{"formula": "Pd2Cu13", "sg": "P-1, triclinic", "case": "biaxial ε∥ = -1.5%, (001) plane", "xc": "GGA-PBEsol", "theoretical band gap [eV]": 0.0}
{"formula": "Ag3CuRu2", "sg": "Amm2, orthorhombic", "case": "biaxial ε∥ = -0.75%, (001) plane", "xc": "r²SCAN", "theoretical band gap [eV]": 0.0}
{"formula": "Fe10AlGa5", "sg": "Immm", "xc": "r²SCAN", "remark": "doubtful: it relaxed to a cell whose proportions differ from the given one's by over 8%", "theoretical band gap [eV]": 0.0}
{"formula": "Sb4As2TeS3", "sg": "Cm, monoclinic", "case": "ε_[010] = -1.6%, uniaxial", "xc": "rev-vdW-DF2", "theoretical band gap [eV]": 0.0}
{"formula": "YAg2Si2", "sg": "I4/mmm, tetragonal", "xc": "WC", "theoretical band gap [eV]": 0.0}
{"formula": "FeO2Br", "sg": "C2/m, monoclinic", "case": "keeping the FeO2I lattice", "xc": "HSE", "theoretical band gap [eV]": 0.6}
{"formula": "Ca2NiPdO6", "sg": "R-3", "case": "R-3 order with 100% unlike pairs", "xc": "HSE", "theoretical band gap [eV]": 2.7}
{"formula": "Sr2ZrIrO6", "sg": "C2/m, monoclinic", "xc": "AM05", "theoretical band gap [eV]": 0.0}
{"formula": "BeZn3Se4", "sg": "P-43m, cubic", "case": "ε_[001] = -3%, uniaxial", "xc": "DD-r2SCANH", "theoretical band gap [eV]": 3.3}
{"formula": "Sr2TaNbN2O4", "sg": "P4cc", "xc": "mTASK", "theoretical band gap [eV]": 2.4}
{"formula": "Fe2Co9Pd", "sg": "P3m1, trigonal", "case": "ε_[0001] = -2%, uniaxial", "xc": "r²SCAN", "theoretical band gap [eV]": 0.0}
{"formula": "Na2H16SO12", "sg": "P-1, triclinic", "case": "biaxial ε∥ = +0.75%, (001) plane", "xc": "r2SCAN+rVV10", "theoretical band gap [eV]": 5.8}